According to PET-MAD-S 1.6+D3(BJ) (machine-learned potential), KBaBi (F-43m) has a ΔH$_f$ of -0.92 eV/atom.

At the HSE06 level, SnSi4Ge4C (Cm) shows a ΔH$_f$ of 0.23 eV/atom.